Computed values

(10-10) Br3CsMn surface in No. 194, 13.1 Å film / DFT-r2SCAN (remark: not the ground state) / ionization potential: 5.03 eV
(010) Be2MgTe3 surface in No. 9, 18.9 Å film / PBEsol+D3(BJ) / ionization potential: 5.30 eV
(11-20) ordered Ga0.75Al0.25As surface in No. 156, 10.0 Å film / DFT-PBEsol / ionization potential: 5.21 eV
In5PAsSb3 in Imm2, (010) surface, 6.7 Å film / optPBE-vdW / ionization potential: 4.74 eV
(001) CdHg2O6Se surface in No. 2, 13.9 Å film / DFT-PBEsol / ionization potential: 7.36 eV
(100) AgBr2I surface in No. 12, 11.0 Å film / PBEsol+D3(BJ) / ionization potential: 5.56 eV
ordered GaTe0.25S0.75 in No. 8, two-dimensional structure, 2 layers / TASK (remark: doubtful) / ionization potential: 4.90 eV
(11-20) AsCsZn surface in No. 187, 4.2 Å film / DFT-HSE06 / ionization potential: 3.16 eV